{"compound": "BaAs", "space_group": "C2/m", "method": "PBEsol", "remark": "without LO-TO splitting", "highest Γ-point phonon frequency [cm^-1]": 235}
{"compound": "Ga2InP3", "space_group": "I-4m2", "method": "PET-OMat-S (machine-learned potential)", "remark": "without LO-TO splitting", "highest Γ-point phonon frequency [cm^-1]": 346}